Ru(0001) clean surface, reaction RuO4 → RuO3* + O* (dissociative adsorption), 1.01 nm² supercell
functional: r²SCAN+rVV10
ZPE(adsorbed state before reaction) − ZPE(separated reactants): -0.03 eV

clean GaN(10$\bar{1}$0), C atom (bonded to 2 O, and to N of the surface) of intact adsorbed CO2, surface concentration Γ = 1.01 nm⁻²
functional: r²SCAN ΔSCF on r²SCAN+rVV10 geometries
remark: not checked against measurements; less sure, as electrons probably drifted into a level that the hole pulls down
shift in C 1s core ionisation energy relative to carbon attached to 2 O in CO$_{2}$ gas: -3.91 eV
screening contribution to the C 1s binding energy shift with respect to C bound to 2 O atoms in gaseous CO$_{2}$: -3.52 eV

Rh1 Si1 in Pnma, one added atom of phosphorus, in a Si site, the original Si pushed off it
functional: r²SCAN + defect scattering theory
remark: not checked against measurements; only the initial slope, as a whole at.% may add far less; less reliable, as a host atom has left its site; may depend on the cell's size; probably only metastable against splitting into two defects; may not be converged with the cell's size
direction-averaged residual resistivity per atomic percent in the dilute limit: 209 μΩ cm per at.%
a-axis residual resistivity per atomic percent in the dilute limit: 427 μΩ cm per at.%
b-axis residual resistivity per atomic percent in the dilute limit: 70.8 μΩ cm per at.%
out-of-plane (c-axis) residual resistivity per at.%, dilute limit: 131 μΩ cm per at.%

HfSiO4 in I41/amd, Ti on Hf's site next to a vacancy of Hf, charge -1, spin 1/2, about C1 symmetry, nucleus: Hf with 8 O at 1.97 to 2.36 Å, 2.36 Å from the atom with the most spin
functional: r²SCAN on HSE06 geometries
remark: this charge is never the stable one
Voronoi spin population of the atom: -0.008 electrons

amorphous gallium-zinc oxide (1:2 Ga:Zn), O atom (bonded to 4 Zn; 3.38 Å from the defect) at an O vacancy (charge 0; the missing O was bonded to 4 Zn; nearest metals Zn at 1.5 Å, Zn at 1.6 Å, Zn at 1.9 Å, Zn at 2.2 Å and Zn at 3.1 Å)
functional: HSE06 on r²SCAN geometries
remark: such values missed their lab check; a learned potential made the glass
oxygen-17 quadrupolar coupling C_Q: -2.81 MHz

C replacing O near the interface of an amorphous HfO$_{2}$ layer on amorphous InGaZnO$_{4}$, 0.9 Å deep in a-InGaZnO$_{4}$, measured from interface 1
functional: r²SCAN
remark: one site in one model; one charge is only metastable; includes a wider rearrangement of the stack; the same calculation in HSE06 missed its lab check
+4/+3 CTL referenced to the VBM of amorphous InGaZnO$_{4}$: 3.21 eV
+2/+1 CTL referenced to the VBM of amorphous InGaZnO$_{4}$: 4.11 eV
+2/0 CTL referenced to the VBM of amorphous InGaZnO$_{4}$: 2.82 eV
0/-1 CTL referenced to the VBM of amorphous InGaZnO$_{4}$: 3.60 eV
0/-2 CTL referenced to the VBM of amorphous InGaZnO$_{4}$: 2.82 eV

CH$_{2}$C(CH)O* → CHC(CH)O* + H* on Al/Ru-terminated RuAl(110)
functional: optB88-vdW//rev-vdW-DF2
remark: the same calculation in rev-vdW-DF2 missed its lab check
intrinsic activation energy of the surface step, from the adsorbed reactant: 1.15 eV

As1 Ga1 in F$\bar{4}$3m, Ga-site Mg at the As core of the vacancy-type Frank partial dislocation, b = 1/3⟨111⟩, ξ = ⟨110⟩, SF plane (111), best core geometry from the search, supercell length 16.0 Å per defect along the line
functional: dielectric-dependent r²SCAN hybrid on r²SCAN geometries
remark: the same calculation in r2SCAN missed its lab check in Si; includes the potential of a charged line, which depends on the cell
binding energy to the dislocation in charge state -1 (positive = attractive): 0.91 eV

Ir in place of one Al atom 5.7 Å below the Al-terminated NiAl(100) surface
functional: rev-vdW-DF2
h_Ir above the clean-surface top atomic plane: -5.67 angstrom
Ir off-centering distance: 0.06 angstrom
d$_{min}$(Ir–Ni): 2.59 angstrom
d$_{min}$(Ir–Al): 2.71 angstrom
Bader charge on Ir: -1.35 e
maximum host-atom displacement: 0.15 angstrom

o-HfO$_{2}$ in Pca2$_{1}$, magnesium-nitrogen pair (Mg$_{\mathrm{Hf}}$–N$_{\mathrm{O}}$), defect charge +2, O site with CN = 3, C1 point symmetry
functional: PBEsol at r²SCAN's lattice
average distance between the defect N atom and 2 neighboring O atoms: 1.358 angstrom

amorphous In-Ga oxide (In:Ga = 3:1), In atom (neighbours O at 2.09, 2.09, 2.16, 2.20, 2.33 and 2.43 Å; nearest metal Ga at 3.33 Å), defect-free, quenched sample 7
functional: r²SCAN ΔSCF
remark: not checked against measurements; a learned potential made the glass
In 3d XPS binding energy shift vs. the mean over In atoms in the defect-free film: -0.11 eV

N1 Nb1 in P$\bar{6}$m2, chromium at the niobium position, element-rich limits at μ$_{i}$ = μ$_{i}$(pure element) or where a vacancy formation energy reaches zero, other compounds neglected
functional: r²SCAN
remark: not checked against measurements
Cr impurity formation energy in the Nb-rich limit, referenced to bulk Cr: 2.24 eV
Cr impurity formation energy in the N-rich limit, referenced to bulk Cr: -0.42 eV

Cu2 O1 in Pn$\bar{3}$m, chlorine at the oxygen position, total magnetic moment 1 μB for q = 0 and 0 μB for q = -1, metastable configuration at q = 0
functional: DD-r²SCAN
remark: it has rearranged away from the named sites; one charge is never the lowest (negative U)
offset ΔQ of the potential energy curve minima for charge states 0 and -1: 7.80 amu^½ Å
largest atomic displacement between the 0 and -1 charge states: 0.53 angstrom

α-cristobalite SiO$_{2}$(101) surface with 4.9 single silanol groups/nm², reaction O-WF5* + MeOH → O-WF4(OMe)* + HF (co-reactant's ligand exchange; following O-H* + WF6 → O-WF5* + HF; the grafted W is bonded to one O of the surface), cell area 1.63 nm²
functional: r²SCAN+rVV10
slab HOMO energy vs. vacuum after reaction (any gas-phase product removed): -8.11 eV
slab LUMO energy relative to vacuum after the reaction step (any gaseous product removed): -4.26 eV
μ$_{after}$ − μ$_{before}$ for the surface in this step (per cell, outward component, without any gaseous product): 0.31 e Å

clean amorphous InGaZnO$_{4}$ surface, reaction ZrCl4 → ZrCl3* + Cl* (dissociative adsorption), cell area 1.16 nm²
functional: r²SCAN+rVV10
remark: one patch of a glass that a learned potential made
top of the slab's occupied states referenced to vacuum before the step: -7.24 eV
pre-reaction slab LUMO (vs. vacuum): -5.32 eV
transition-state shift in the cell's outward dipole with respect to the surface before the reaction step: -0.30 e Å

alpha-Al2O3 in R-3c, Na on Al's site, charge +1, C3 symmetry
functional: r²SCAN
remark: the ground state's spin is unsure
average distance between the defect Na atom and 3 neighboring O atoms: 2.081 angstrom
total spin magnetic moment: 3 μB